- hexagonal iron tantalum sulfide FeTa3S6 (#182), (0001) surface, top layer Fe, then 3 S: DFT-r2SCAN work function Φ 3.0 eV
- tetragonal Ba2TeSe2 (#139), small hole polaron: r2SCAN+rVV10 (remark: no self-trapped carrier was found) self-trapping energy E_ST 0.00 eV
- Rb2SrThS4 (P2/m), Ba on Rb's site, site 1e at 0.5 0.5 0: r2SCAN+rVV10 with HSE06 band edges (remark: further charges may be stable) (0/+) donor level above the valence band 2.91 eV, (0/+) donor level below the conduction band 0.30 eV
- chalcopyrite Ga2AsP (I-42d), As on Ga's site: DFT-HSE06 (+/2+) double donor level above the valence band 0.64 eV, (+/2+) double donor level below the conduction band 1.41 eV, (0/+) donor level above the valence band 1.03 eV, (0/+) donor level below the conduction band 1.03 eV, (−/0) acceptor level above the valence band 1.92 eV, (−/0) acceptor level below the conduction band 0.13 eV
- spinel Cu2GeO4 (#141), (110) surface, top layer a half layer of Cu2O4, then Ge, Cu2O4, Ge, Cu2O4, Ge and Cu2O4, from the bulk band edges: DFT-r2SCAN VBM depth below vacuum 7.4 eV
- tetragonal Sr2Cu2ZnO2S2 (#139), (001) surface, top layer a half layer of S, then Sr, from the bulk band edges: DFT-HSE06 CBM depth below vacuum 2.7 eV
- orthorhombic hafnium oxide HfO2 (#29), defect pair of substitutional Sr on the Hf site and substitutional Ti on the Hf site (Sr_{Hf}–Ti_{Hf}): DFT-HSE06 E_b (E_F = E_v + E_g/2, positive means attraction) 0.30 eV, E_b (n-type limit, E_F = E_c, positive means attraction) -0.65 eV
- monoclinic CaCu2Sn2 intermetallic (#12), (010) surface, top layer CaCu2Sn2, then CaCu2Sn2: DFT-r2SCAN work function Φ 4.1 eV
- orthorhombic ordered InAs0.25P0.75 (#38): r2SCAN+rVV10 with HSE06 band edges p-type limit of E_F − E_V -0.53 eV, depth of the n-type pinning level below E_C -0.88 eV
- Y3BiO7 (P-1), (001) surface, ending in half a plane of Bi over O: DFT-r2SCAN Δz of surface Bi (positive away from the slab center) 0.12 angstrom
- hexagonal molybdenum sulfide MoS2 (#194), Be diffusing interstitially, bulk 2H, q=+2: DFT-HSE06 ΔE_m for migration in the (0 0 1) plane 0.71 eV
- tetragonal SrAl4 intermetallic (#139), (101) surface, top layer Sr, then Al and, on the other side, top layer Al, then Al and Al: DFT-r2SCAN average surface energy of the two slab faces 0.97 J/m^2, tensile surface stress averaged over both faces and all in-plane directions 0.7 N/m